Calculated properties

Crystal; Space group; Case; Method; Remark; Surface energy [J/m²]
Hf2Co2In; P4/mbm; (100) surface, 10.6 Å film; HSEsol; doubtful: it includes the strain energy of another functional's geometry; 2.1
Nb4SnC2S; P-6m2; (11-20) surface, 8.1 Å film; GGA-PBEsol; -; 2.3
Y4AuAl3; P4/mmm; (110) surface, 5.0 Å film; r²SCAN; -; 1.1
MgVN2; R-3m; (11-20) surface, 4.3 Å film; LDA; doubtful: it includes the strain energy of another functional's geometry; 2.7
CoAg; P3m1; (11-20) surface, 4.0 Å film; r²SCAN; -; 1.4
MoRu2Ni; Imm2; (100) surface, 4.1 Å film; r²SCAN; -; 2.8
Zr2TiN2; C2/m; (100) surface, 9.2 Å film; GGA-PBEsol; -; 2.8
LaY4P5; Immm; (100) surface, 8.0 Å film; HSE06; doubtful: it includes the strain energy of another functional's geometry; 1.4
Pd3Au8; C2/m; (001) surface, 9.9 Å film; HSE06; doubtful: it includes the strain energy of another functional's geometry; 1.4
Ga2AlAs3; C2; (100) surface, 18.0 Å film; LDA; -; 0.9
FePt4; I4/m; (110) surface, 8.7 Å film; HISS; doubtful: it includes the strain energy of another functional's geometry; 2.2
AgNbSe3; Cmcm; (100) surface, 3.5 Å film; r2SCAN+SOC; doubtful: it includes the strain energy of another functional's geometry; 0.4
CoTi2S4; C2/m; (100) surface, 11.0 Å film; HSE06; doubtful: it includes the strain energy of another functional's geometry; 1.9
Hf6CN2; P-31m; (11-20) surface, 5.6 Å film; vdW-DF3-opt2; doubtful: it includes the strain energy of another functional's geometry; 2.7
La2NiSn4; Amm2; (010) surface, 4.5 Å film; MACE-MPA-0 (machine-learned potential); -; 0.9
SrGa6; P4/nbm; (101) surface, 4.8 Å film; r²SCAN; doubtful: the cells may differ in a second way, such as a distortion that only some of them made, so their differences needn't come from the stated change; 0.7
Cd4ZnO5; R3m; (11-20) surface, 3.5 Å film; MACE-MPA-0 (machine-learned potential); -; 0.5
Cu2CdSiS2Te2; Fmm2; (110) surface, 8.6 Å film; PET-OMat-S (machine-learned potential); -; 0.4
Sr2PtIn6; P-3m1; (10-10) surface, 11.2 Å film; r²SCAN; -; 0.5
Ti3ZnN; P6_3/mmc; (10-10) surface, 4.9 Å film; GGA-PBEsol; -; 2.1
MgRhSi2; Cmcm; (010) surface, 8.9 Å film; LDA; doubtful: it includes the strain energy of another functional's geometry; 1.4
TiCoSn; P63/mmc; (10-10) surface, 11.4 Å film; MACE-MPA-0 (machine-learned potential); -; 1.8
Co6PdNi; P3m1; (11-20) surface, 6.3 Å film; HSE06; doubtful: it includes the strain energy of another functional's geometry; 1.4
TiCuSb; I4/mmm; (001) surface, 13.4 Å film; PET-MAD-S 1.6 (machine-learned potential); -; 0.9
Pt2AuGa2; P4/mbm; (100) surface, 11.1 Å film; LDA; doubtful: it includes the strain energy of another functional's geometry; 2.0
Hf4C2AsS; P-6m2; (11-20) surface, 5.0 Å film; HSE06; doubtful: it includes the strain energy of another functional's geometry; 2.4
CuSbTe; Pnma; (110) surface, 8.2 Å film; SCAN+rVV10; doubtful: it includes the strain energy of another functional's geometry; 0.6
potassium hexafluoroiridate(V); R-3m; (11-20) surface, 7.6 Å film; r²SCAN; -; 0.1
Mo4GaGeC2; P-6m2; (11-20) surface, 6.2 Å film; PET-OMAD-S (machine-learned potential); -; 2.3
magnesium indium selenide; I-42m; (101) surface, 5.2 Å film; HSE06; -; 0.3
nickel monosilicide; Pmmn; (100) surface, 7.4 Å film; MACE-MPA-0 (machine-learned potential); doubtful; 1.7
Cu2SiTe3; Cc; (010) surface, 6.2 Å film; HSE06; doubtful: it includes the strain energy of another functional's geometry; 0.3